Computed values

| Compound | Case | Functional | Remark | Initial-state contribution to the Ga 1s binding energy shift from the average over Ga atoms in the defect-free film [eV] | Defect-induced initial-state shift in the Ga 1s binding energy of the same atom [eV] |
|---|---|---|---|---|---|
| InGaZnO<sub>4</sub> in the amorphous state | Ga atom (bonded to 4 O; 3.90 Å from the defect) at an O vacancy (charge +2; the missing O was bonded to 1 In and 2 Zn; nearest metals In at 2.2 Å, Zn at 2.4 Å, Zn at 2.5 Å, Ga at 2.7 Å and Ga at 2.8 Å) | r2SCAN meta-GGA | not checked against measurements; a learned potential made the glass; without the cell's charged background, about 0.2 eV higher per unit of positive charge; with the core hole its sign may differ | 0.50 | 0.11 |